HSE06-D3(BJ) on r2SCAN+rVV10 geometries gives a 6-layer stack of BN in Ab Bc Ca Ab Bc Ca stacking (sites labeled bottom to top, uppercase for anions and lowercase for cations) (remark: not checked against measurements) an electrostatic potential step Δφ across the slab (vacuum above minus below) of 582.1 mV and a perpendicular 2D polarization P⊥ (positive from bottom to top) of 5.154 pC/m. RPBE//rev-vdW-DF2 gives the reaction RhH(PF3)* → RhH* + PF3* on Si-terminated MnP-type RhSi(011) (axes b < a < c) (remark: this method puts whole depositions too far uphill) a reaction energy for separately adsorbed reactants and products of 0.82 eV.